DFT results

Crystal & Symmetry & Theory & Remark & Enthalpy of formation [eV per atom] \\
\hline
TiAu2 & I4/mmm & PET-OMat-S (machine-learned potential) & - & -0.47 \\
cation-ordered rocksalt lithium orthoniobate & - & LAK & doubtful: it includes the strain energy of another functional's geometry & -2.60 \\
Cu3 Ti5 & Im-3m, no. 229 & MACE-MPA-0 (machine-learned potential) & - & -0.03 \\
CsNa5Bi2 & P3m1 & LDA & - & -0.43 \\
Pd3 Pt2 Y1 & R-3m, no. 166 & vdW-DF3-opt1 & doubtful: it includes the strain energy of another functional's geometry & -0.62 \\
Ga1 Ni1 Pt1 Sc1 & P63mc, no. 186 & SevenNet-l3i5 (machine-learned potential) & - & -0.84 \\
chalcopyrite silver aluminum sulfide & - & r2SCAN & - & -0.92 \\
Al3 Co2 Pd1 & P4/mmm, no. 123 & r²SCAN+rVV10 & - & -0.63 \\
Ge2 Nb2 Ni1 & C2/m, no. 12 & r2SCAN & - & -0.47 \\
Al1 As4 In3 & Amm2, no. 38 & PBEsol & - & -0.23 \\
Ag4Zn4AlGa3Te12 & P1 & r²SCAN+D4+SOC & doubtful: it includes the strain energy of another functional's geometry & -0.38 \\
Ge2 Ni2 Yb1 & I4/mmm, no. 139 & rev-vdW-DF2 & doubtful: it includes the strain energy of another functional's geometry & -0.62 \\
Ag1 H4 Tl3 & Imm2, no. 44 & LAK & doubtful: it includes the strain energy of another functional's geometry & 0.23 \\
BaSr4Au2O8 & I4/mmm & r2SCAN & - & -2.23 \\
Ge1 Ni3 Ta2 & P63/mmc, no. 194 & SevenNet-l3i5 (machine-learned potential) & - & -0.34 \\
C1 La2 N1 Ni4 Sb2 & C2/m, no. 12 & LDA & doubtful: it includes the strain energy of another functional's geometry & -0.57 \\